[rev-vdW-DF2] HCOOH* on C₂H₅-precovered Ru(101̄5), 5.9 C₂H₅ nm⁻², supercell area of 1.35 nm² (remark: this method missed its lab check on clean surfaces; the layer rearranges into a higher form than its reference, and a lower one may exist; an adsorbed state may be short-lived; the layer has a lower arrangement that the search missed; the search may have missed a lower arrangement of the layer): ΔΔE_ads vs. clean surface (positive = weaker binding) = 0.83 eV
[RPBE//rev-vdW-DF2] SiH₂I₂ on N(CH₃)₂-covered, Si-terminated Mo₃Si(110) (N(CH₃)₂ coverage 3.7 nm⁻²), supercell area of 1.35 nm² (remark: the same calculation in rev-vdW-DF2 missed its lab check on clean surfaces; the layer rearranges into a higher form than its reference, and a lower one may exist; an adsorbed state may be short-lived; it may split as it lands; the search may have missed a lower arrangement of the layer): ΔΔE_ads vs. clean surface (positive = weaker binding) = 1.34 eV
[optB88-vdW//rev-vdW-DF2] MoO₂Cl₂ adsorbed on Mo(321) with an Cl precoverage of 7.2 nm⁻², supercell area of 1.11 nm² (remark: the same calculation in rev-vdW-DF2 missed its lab check on clean surfaces; the layer rearranges into a higher form than its reference, and a lower one may exist; an adsorbed state may be short-lived; it may split as it lands): ΔΔE_ads vs. clean surface (positive = weaker binding) = 2.94 eV
[rev-vdW-DF2] chd adsorbed on Rh(111) precovered with 2.5 Me-amd per nm², 1.57 nm² cell, Me-amd: N,N'-dimethylacetamidinate, chd: 1,3-cyclohexadiene (remark: this method missed its lab check on clean surfaces; the clean surface's cell may differ in width): ΔΔE_ads vs. clean surface (positive = weaker binding) = 0.68 eV